Computed values

Experimentally, Mg0.5Zn0.5O (alloy) has a band gap of 4.5 eV (film, metastable solid solution). When a (11-20) slab of Mg1 O2 Zn1 in P3m1 (9.9 Å thick layer) is calculated with HSE06@PBE, the calculated band-gap energy is 3.75 eV.
We ran r2SCAN on a (1 0 0) slab of tetragonal WO3 in P4/ncc (7.9 Å thick layer) and found that its surface formation energy is 0.95 J m⁻².
When a (10-10) slab of Cd1 Li1 in R-3m (3.5 Å thick layer) is calculated with PBEsol (remark: doubtful), the D(E) averaged from about 0.2 eV below to about 0.2 eV above E_F is 0.426 states/eV per atom.
We ran MACE-MPA-0 (machine-learned potential) on Fe1 Mn1 Te2 in P-3m1 and found that its volume is 20.8 Å³ per atom.
We ran PBEsol on Hf1 N3 Ti1 Zr1 in Imm2 and found that its cell length a is 3.137 angstrom, its unit-cell parameter b is 4.437 angstrom and its c is 9.399 angstrom.
When a (1 0 0) slab of Co1 Hf1 Ni1 Si2 in I-4m2 (7.4 Å thick layer) is calculated with r2SCAN (remark: doubtful: the cells may differ in a second way, such as a distortion that only some of them made, so their differences needn't come from the stated change), the surface formation energy is 2.51 J m⁻².
We ran PBEsol on B3 Co1 Mo3 in Cmcm and found that its D(E) averaged from about 0.4 eV below to about 0.4 eV above E_F is 0.472 states/eV per atom.
We ran r2SCAN on K-site Sr (site 2 of 2) in K2 Mo1 O4 in P-1 (1 out of 8) (remark: doubtful: two programs disagree under PBEsol) and found that its cell spin magnetic moment is 0.999 Bohr magnetons.